Compound, Symmetry, Case, Functional, Remark, Result
LaYBr3Cl3, P-6, "biaxial ε_∥ = +2.25%, (0001) plane", r2SCAN, -, conduction-band effective mass 2.33 mₑ
GeSb2Te4 (GST124), -, two-dimensional crystal, HSE06, -, calculated energy gap 0.6 eV
calcium zirconium tin oxide Ca2ZrSnO6, Fm-3m, -, PBE, -, E_form -2.6 eV per atom
α-iron trifluoride, -, +1.12% shear deformation between [11-20] and [1-100], PBEsol, doubtful, conduction-band effective mass 5.14 mₑ